Calculated properties

AuCoSn6 (space group R-3) | HSEsol | calculated VBM–CBM gap: 0.00 eV
Ge2Y3(100) (space group P4/mbm), film thickness 11.3 Å | r²SCAN | DOS near E_F (about ±0.2 eV): 0.910 states/eV per atom
MoNiP (space group P-62m) | LDA (remark: doubtful: it includes the strain energy of another functional's geometry) | formation energy: -0.67 eV/atom
O3SiSr (space group Pm-3m), Cr_Si center, 1/8 substitution | vdW-DF2 | M_tot per cell: 1.998 μB | maximum spin magnetic moment on a single atom: 1.974 μB
Ru4Al3B2 (space group P4/mmm), neutral Al vacancy (next to 2 Al, 4 B and 8 Ru), 36-atom cell | r²SCAN | DOS near E_F (about ±0.4 eV): 0.397 states/eV per atom
Au4In3Sb3 (space group P3m1), V_Au^0 center (site 1 of 4), cell size N_atoms = 30 | HSE | DOS near E_F (about ±0.4 eV): 0.318 states/eV per atom
AsScTe (space group P4/nmm) | HSE | DOS near E_F (about ±0.4 eV): 0.255 states/eV per atom
Ti5O2 (space group C2/c), (001) surface, 10.7 Å film | HSE | calculated VBM–CBM gap: 0.00 eV